DFT results

Crystal	Space group	Theory	Volume [Å^3/atom]
ZrCu4Al	F-43m	r²SCAN	13.8
Ba₆As₃IBr₂	C2/m	r2SCAN+rVV10	39.2